Calculated properties

HSE06 with spin-orbit coupling where it matters, at 300 K run on Be2C in Fm-3m finished: hole density-of-states effective mass (HSE06) = 1.33 mₑ
DFT (r2SCAN) run on MoRu2 in P63/mmc, No. 194 finished: mean atomic volume = 14.2 Å^3/atom
DFT (r2SCAN) run on MgBe10C4N2 in R-3m, No. 166 finished: calculated band gap = 1.99 eV
DFT (r2SCAN) run on Ca2MgIrO6 in P21/c, No. 14 finished: magnetic moment = 0.00 Bohr magnetons per atom
r2SCAN+rVV10 run on BaIr4Al4 in P4/nmm finished: density ρ = 10.91 g/cm3, energy relative to competing phases = 33 meV atom⁻¹, E_coh per atom = 6.16 eV per atom, electronic density of states at the Fermi level N(EF) = 0.22 per eV per atom
DFT (r2SCAN) run on Pb19SnO20 in P4 finished: density ρ = 8.58 g/cm3, energy relative to competing phases = 11 meV atom⁻¹, E_coh per atom = 4.07 eV per atom
DFT (r2SCAN) run on Zr2VSi2(310) slab in P4/mbm, No. 127 finished: workfunction = 3.96 eV
DFT (r2SCAN) run on CsPt3O6 in Cmcm, No. 63 finished: mean atomic volume = 17.8 Å^3/atom
DFT (r2SCAN) run on Pd4AgHg3 in P4/mmm, No. 123 finished: shear modulus μ = 39 GPa, elastic modulus (E) = 107 GPa
r2SCAN+rVV10 run on Ta2RuOs(331) slab in Fm-3m, No. 225 finished: surface energy σ = 2.72 J/m^2
r2SCAN+rVV10 run on Ga2SbAs in Pna21 finished: mean atomic volume = 25.3 Å^3/atom
DFT (r2SCAN) run on ordered Sr0.5Ca0.5CO3(101) slab in Pmc21, No. 26 finished: surface energy σ = 0.79 J/m^2
DFT (r2SCAN) run on Sc7Ti22TaW3N33 in P1, No. 1 finished: formation energy = -1.81 eV per atom
r2SCAN+rVV10 run on Nb4Mo10P7S14 in P321, No. 150 finished: shear modulus μ = 25 GPa, elastic modulus (E) = 67 GPa
r2SCAN+rVV10 run on kyawthuite (BiSbO4) in C2/c, No. 15 finished: magnetic moment = 0.00 Bohr magnetons per atom
DFT (r2SCAN) run on SrO2 in C2/c finished: formation energy = -2.09 eV per atom [experiment: SrO2 (I4/mmm): formation enthalpy -641.42 kJ/mol (298 K)]